Simulation summary

According to r2SCAN, Mo (Im-3m) (in tension along [100], other stresses relaxed) has a separation of the neighboring molybdenum atoms pulled apart most under tensile loading to 12.5% strain of 3.545 angstrom and a separation of the neighboring molybdenum atoms pulled apart most under tensile loading to 15% strain of 3.624 angstrom.